Re diffusion along the symmetric tilt grain boundary of hcp Ru with boundary plane (10$\bar{1}$1) and tilt axis [1$\bar{2}$10] / DFT-r2SCAN (remark: this method missed its lab check) / migration barrier of the pair of substitutional Re and a vacancy on Ru sites (along [1-210]) 2.00 eV / migration barrier of the pair of substitutional Re and a vacancy on Ru sites (along [10-1-2]) 2.61 eV